Within SCAN+rVV10, the (101) surface plane of α-cristobalite GeO$_2$ in P4$_1$2$_1$2 (8.2 Å slab) (remark: doubtful: it includes the strain energy of another functional's geometry) is found to have a surface formation energy of 0.62 J m⁻².
Within AM05, Mg$_2$Ga$_5$ in I4/mmm is found to have an electronic density of states near the Fermi level (within about 0.4 eV) of 0.261 states/eV per atom.
The (100) surface plane of Zr$_2$AuGe$_2$ in P4/mbm (6.8 Å slab) was studied in HISS (remark: doubtful: it includes the strain energy of another functional's geometry), where its surface formation energy equals 1.76 J m⁻².
Within HSE06, a neutral iridium vacancy (site 3 of 3) in Ir$_3$NiSi$_2$ in P$\bar{4}$m2 (periodic cell with 24 atoms) is found to have an electronic density of states near the Fermi level (within about 0.4 eV) of 0.428 states/eV per atom.